First-principles data

## AgMn$_{2}$SbTe$_{4}$ (I-42m), at the lattice parameters of AgCu$_{2}$SbTe$_{4}$
LDA results
magnetization M: 1.09 Bohr magnetons per atom